Within LDA, AgMn2TlTe4 (space group I-42m) is found to have a max. atomic spin moment m_s of 3.969 Bohr magnetons and a hole effective mass (harmonic mean over directions) of 1.399 m0.

Within B3LYP, alpha-AuO2F6 (at 2 GPa) is found to have a max. atomic spin moment m_s of 0.325 Bohr magnetons.

ErAlO3 (space group R-3c) was studied in TASK, where its max. atomic spin moment m_s equals 2.863 Bohr magnetons.

PbRuTeO6 (space group P312) (-1% biaxial strain in the (0001) plane) was studied in LDA, where its max. atomic spin moment m_s equals 1.354 Bohr magnetons.

Within LDA+U, BaMnSO (space group P21/m) is found to have a max. atomic spin moment m_s of 4.440 Bohr magnetons.

Ba6CoNi2Ge3 (space group Cm) was studied in BEEF-vdW (remark: doubtful), where its max. atomic spin moment m_s equals 0.831 Bohr magnetons.

Within r2SCAN+D3(BJ), Sc3VO4Br4 (space group Fmm2) is found to have a max. atomic spin moment m_s of 1.643 Bohr magnetons.

Within PBEsol+SOC, Li4IrO4 (space group C2/m) (remark: not the ground state) is found to have a max. atomic spin moment m_s of 1.449 Bohr magnetons and a magnitude of the largest atomic orbital magnetic moment of 0.175 Bohr magnetons.

Within B3LYP, CsFeF6 (space group R-3m) (on the lattice of FrFeF6) is found to have a max. atomic spin moment m_s of 2.543 Bohr magnetons.

Within HISS, CeNiO3 (space group R-3c) is found to have a max. atomic spin moment m_s of 1.719 Bohr magnetons.

LiOsF6 (space group R-3) was studied in LAK, where its max. atomic spin moment m_s equals 2.387 Bohr magnetons.

gadolinium pyrosilicate (space group C2/m) (at 20 GPa) was studied in PBEsol+U, where its max. atomic spin moment m_s equals 6.843 Bohr magnetons.

La6IrO12 (space group R-3) was studied in AM05, where its max. atomic spin moment m_s equals 1.523 Bohr magnetons.

CsNaCrCl6 (space group P312) was studied in r2SCAN, where its max. atomic spin moment m_s equals 2.268 Bohr magnetons.

Within B1WC, gadolinium scandate (space group Pnma) (+2% uniaxial strain along [100]) is found to have a max. atomic spin moment m_s of 6.834 Bohr magnetons.

Cs2SrMnI4Br2 (space group I4/mmm) was studied in r2SCAN+rVV10, where its max. atomic spin moment m_s equals 4.555 Bohr magnetons.